First-principles data

Calculations on gaseous BiCl2⁻ (triplet, anion of: bismuth dichloride) with ωB97M-V//ωB97X-D3(BJ) yield an electronic energy of the singlet relative to the triplet of 0.16 eV.
With ωB97M-V//ωB97X-D3(BJ), we obtain for gaseous ZrH3⁻ (triplet, anion of: zirconium trihydride) (remark: the singlet is spin-contaminated, so the true gap may differ much; a ground state's spin is unsure) an electronic energy of the singlet relative to the triplet of 0.09 eV.
Calculations on gaseous Sn(allyl)⁻ (triplet, rearranged, anion of: (allyl)tin) with r2SCAN-D4//ωB97X-D3(BJ) yield an electronic energy of the singlet relative to the triplet of 0.31 eV.
With B2GP-PLYP-D3(BJ)//ωB97X-D3(BJ), we obtain for gaseous NbI2⁺ (triplet, cation of: niobium diiodide) (remark: the singlet is spin-contaminated, so the true gap is probably about twice this) an electronic energy of the singlet relative to the triplet of 0.32 eV.
With B2GP-PLYP-D3(BJ)//ωB97X-D3(BJ), we obtain for gaseous ZrCpBr (name: bromo(cyclopentadienyl)zirconium) (remark: the singlet is spin-contaminated, so the true gap is probably about twice this) an electronic energy of the singlet relative to the triplet of 0.14 eV.
With r2SCAN-D4//ωB97X-D3(BJ), we obtain for gaseous TaF (name: tantalum monofluoride) (remark: the singlet is spin-contaminated, so the true gap is probably about twice this) an electronic energy of the singlet relative to the triplet of 0.01 eV.
Calculations on gaseous PtF3⁺ (triplet, cation of: platinum trifluoride) with r2SCAN-D4//ωB97X-D3(BJ) (remark: a ground state's spin is unsure) yield an electronic energy of the singlet relative to the triplet of 0.16 eV.
With ωB97M-V//ωB97X-D3(BJ), we obtain for gaseous Ni(O2CH)⁺ (triplet, cation of: (formato)nickel) (remark: the singlet is spin-contaminated, so the true gap may differ much) an electronic energy of the singlet relative to the triplet of 0.31 eV.
With B2GP-PLYP-D3(BJ)//ωB97X-D3(BJ), we obtain for gaseous RuBr2(CO) (name: dibromo(carbonyl)ruthenium) (remark: the singlet is spin-contaminated, so the true gap may differ much) an electronic energy of the singlet relative to the triplet of 0.27 eV.
With r2SCAN-D4//ωB97X-D3(BJ), we obtain for gaseous Os(OH)2 (name: dihydroxoosmium) (remark: the singlet is spin-contaminated, so the true gap may differ much; a ground state's spin is unsure) an electronic energy of the singlet relative to the triplet of 0.11 eV.
With B2GP-PLYP-D3(BJ)//ωB97X-D3(BJ), we obtain for gaseous RhCl2⁻ (triplet, anion of: rhodium dichloride) (remark: the singlet is spin-contaminated, so the true gap is probably about twice this) an electronic energy of the singlet relative to the triplet of 0.48 eV.
Calculations on gaseous NbBr4⁻ (triplet, anion of: niobium tetrabromide) with r2SCAN-D4//ωB97X-D3(BJ) (remark: the singlet is spin-contaminated, so the true gap is probably about twice this) yield an electronic energy of the singlet relative to the triplet of 0.44 eV.